Calculated properties

compound  symmetry  system  functional  work function [eV]
Si4C3Sn  R3m  (11-20) surface, 8.3 Å film  SOGGA  4.75
TaNb₄CN₄  I4mm  (110) facet, t_film = 6.6 Å  DFT-PBEsol  3.32
FePd₃Cu  Cmcm  (100) facet, t_film = 7.8 Å  DFT-r2SCAN  4.69
TaRuAu  I4mm  (100) surface, 13.2 Å film  DFT-PBEsol  4.23